Compound; System; Functional; Remark; Conduction band minimum below the vacuum level [eV]
ordered In0.5Ga0.5Se; freestanding sheet; HSE06@PBE; doubtful; 3.83
BN; freestanding sheet; LAK; -; 0.99
CrBr3; freestanding sheet; PBE; -; 4.75
GeInSbTe4; freestanding sheet, on the lattice of GeBiSbTe4; PBEsol; doubtful; 5.10
CuAlI4; sheet, -0.5% biaxial strain in its plane; PW91; -; 4.27
BiSbTe3; freestanding sheet; PBE; -; 4.30
ordered W0.5Mo0.5Te2; freestanding sheet; HSE06; -; 3.47
H3OCl; sheet; HSE06; -; 1.75
GeS; freestanding sheet; PBEsol; doubtful: it relaxed to a cell whose proportions differ from the given one's by over 8%; 3.30
Sc2SeTe2; freestanding sheet; HSE06; -; 4.67
MgCl2; freestanding sheet; r2SCAN; -; 1.58
MoTe2; freestanding sheet; PBE; -; 3.78
GeSb2S4; freestanding sheet, +1% biaxial strain in its plane; r2SCAN; doubtful; 4.96
WSe2; freestanding sheet; r2SCAN; -; 3.69
SnBi2Te4; sheet; HSE03; -; 4.39
SiS2; freestanding sheet; revPBE+D3(BJ); -; 3.61
SbBiSeTe2; freestanding sheet; PBE; doubtful; 4.48
CrFeBr6; sheet; HSE06; "not the ground state; doubtful"; 5.12
ordered GaTe0.5Se0.5; freestanding sheet, +3% uniaxial strain along a shortest lattice vector; PBE; doubtful; 4.51
PbO; freestanding sheet, +1% biaxial strain in its plane; PBE; -; 2.09
ordered Mg0.5Cd0.5Cl2; freestanding sheet, +1% uniaxial strain in its plane, at right angles to a shortest lattice vector; PBEsol; -; 3.63
GaTe; freestanding sheet, +3% uniaxial strain in its plane, at right angles to a shortest lattice vector; HSE06; -; 3.61
WS2; sheet; LDA; -; 4.06
MgPbO2; freestanding sheet, +3% biaxial strain in its plane; PBE0@PBE; doubtful; 1.51
CoBrCl; sheet; r2SCAN; -; 5.22
Mg2SiSe6S; sheet; PW91; doubtful; 4.71
GaS; freestanding sheet; LDA; -; 3.82
Al4TeSe2S; freestanding sheet, +3% biaxial strain in its plane; PBE; doubtful; 3.99
Sb2Te3; freestanding sheet, +6% biaxial strain in its plane; PBEsol; -; 5.16
InSbTe3; freestanding sheet, +1% biaxial strain in its plane; PBEsol; doubtful; 4.63
ordered W0.5Mo0.5Se2; freestanding sheet, -0.8% biaxial strain in its plane; HSE06@PBE; -; 3.29
AuBr; freestanding sheet, +2% biaxial strain in its plane; PBEsol; -; 3.15